DFT results

Calculations on ThNi$_{5}$ (P6/mmm, hexagonal) with r²SCAN yield a density of states within about 0.2 eV of the Fermi energy of 0.774 states/eV per atom, a DOS spin polarization near E$_{F}$ of -51.39 % and a maximum local spin moment of 0.404 Bohr magnetons.
Calculations on SnSi$_{2}$CGe$_{2}$ (Imm2, orthorhombic) (biaxially strained by +2.4% in the (001) plane, cell otherwise fixed) with GGA-PBE yield a density of states within about 0.2 eV of the Fermi energy of 0.217 states/eV per atom.
Calculations on AuAg (Pm-3m) with GGA-PBE yield a density of states within about 0.2 eV of the Fermi energy of 0.288 states/eV per atom and a total energy with respect to the CuPt structure type of 29.74 meV per atom.
Calculations on GaAlNAs (Pmm2) (-2% uniaxial strain along [001]) with SCAN yield a density of states within about 0.2 eV of the Fermi energy of 0.099 states/eV per atom.
With r²SCAN, we obtain for Pt$_{2}$CoNiSi$_{4}$ (Pm, monoclinic) (P = 12 GPa) a density of states within about 0.2 eV of the Fermi energy of 0.239 states/eV per atom.
Calculations on IrRh (Pmmm) with r²SCAN yield a density of states within about 0.2 eV of the Fermi energy of 1.079 states/eV per atom.
Calculations on bcc Sb with PBE+D3 yield a density of states within about 0.2 eV of the Fermi energy of 0.616 states/eV per atom and a ⟨v$_{F}$⟩ of 14.42 10⁵ m/s.
With r²SCAN, we obtain for GeSi$_{4}$C$_{4}$Sn (Imm2, orthorhombic) (remark: doubtful: the k-mesh, or the interpolation on it, may be too coarse) a density of states within about 0.2 eV of the Fermi energy of 0.135 states/eV per atom.
With SCAN, we obtain for NaTiNBr (R3m, rhombohedral) ((0001) biaxial strain, ε = -1.5%) a density of states within about 0.2 eV of the Fermi energy of 0.195 states/eV per atom, a ⟨v$_{F}$⟩ of 2.464 10⁵ m/s, a DOS spin polarization near E$_{F}$ of 76.50 % and a maximum local spin moment of 0.828 Bohr magnetons.
Calculations on Pd$_{2}$RuNiGe$_{2}$ (P$\bar{6}$m2, hexagonal) (P = 2.5 GPa) with RPBE yield a density of states within about 0.2 eV of the Fermi energy of 0.543 states/eV per atom.
With GFN1-xTB (tight binding), we obtain for Si$_{2}$C$_{3}$ (R3m, rhombohedral) (P = 3 GPa) (remark: doubtful: it relaxed to a cell whose proportions differ from the given one's by over 8%) a density of states within about 0.2 eV of the Fermi energy of 0.173 states/eV per atom.
With GGA-PBE, we obtain for TlSrWNbO6 (F-43m) a density of states within about 0.2 eV of the Fermi energy of 0.256 states/eV per atom.
With r²SCAN, we obtain for Ca3Al (Fm-3m) a density of states within about 0.2 eV of the Fermi energy of 0.691 states/eV per atom and a ⟨v$_{F}$⟩ of 4.058 10⁵ m/s.
With GGA-PBE, we obtain for InBSb$_{2}$ (P$\bar{4}$m2, tetragonal) (remark: doubtful) a density of states within about 0.2 eV of the Fermi energy of 0.118 states/eV per atom.
With r2SCAN+D3(BJ), we obtain for In$_{2}$TeP (Imma, orthorhombic) a density of states within about 0.2 eV of the Fermi energy of 0.195 states/eV per atom.
With GGA-PBE, we obtain for WC-type NbN (P$\bar{6}$m2, hexagonal) (P = 9 GPa) a density of states within about 0.2 eV of the Fermi energy of 0.115 states/eV per atom.
Calculations on Sn$_{2}$AuIn (Fm$\bar{3}$m, cubic) with GGA-PBEsol (remark: doubtful) yield a density of states within about 0.2 eV of the Fermi energy of 0.422 states/eV per atom and a ⟨v$_{F}$⟩ of 7.483 10⁵ m/s.
Calculations on SrAl$_{2}$Si$_{2}$ (P$\bar{3}$m1, trigonal) (P = 1.5 GPa) with RPBE yield a density of states within about 0.2 eV of the Fermi energy of 0.128 states/eV per atom.
With r²SCAN, we obtain for VNbC$_{2}$ (P4/mmm, tetragonal) a density of states within about 0.2 eV of the Fermi energy of 0.517 states/eV per atom and a ⟨v$_{F}$⟩ of 5.096 10⁵ m/s.
With vdW-DF-cx, we obtain for WTi$_{3}$Si$_{2}$Ge$_{2}$ (Pm, monoclinic) a density of states within about 0.2 eV of the Fermi energy of 0.546 states/eV per atom.
With LDA, we obtain for TaRuCN (P4/mmm, tetragonal) a density of states within about 0.2 eV of the Fermi energy of 0.647 states/eV per atom and a ⟨v$_{F}$⟩ of 4.096 10⁵ m/s.
With PW91, we obtain for GeInSbSe4 (I-4m2) a density of states within about 0.2 eV of the Fermi energy of 0.197 states/eV per atom.
Calculations on AsGaSe$_{2}$Te (R3m, rhombohedral) with PBE+D3(BJ) yield a density of states within about 0.2 eV of the Fermi energy of 0.161 states/eV per atom.
Calculations on CuSnO$_{2}$ (P4mm, tetragonal) (+1.5% uniaxial deformation along [100]) with PBE+D3(BJ) yield a density of states within about 0.2 eV of the Fermi energy of 0.456 states/eV per atom, a ⟨v$_{F}$⟩ of 3.274 10⁵ m/s and a stress along the uniaxial loading direction (positive for tension) of 1.680 GPa.